DFT results

[DFT-r2SCAN] VS (vanadium monosulfide) [P63/mmc], (11-20) face, top layer S, then V, from the bulk band edges: electron affinity χ = 3.72 eV
[DFT-HSE06] SrV2O6 (strontium metavanadate) [Pnma], (010) face, top layer SrV2O6, then SrV2O6, from the bulk band edges: ionization energy = 7.93 eV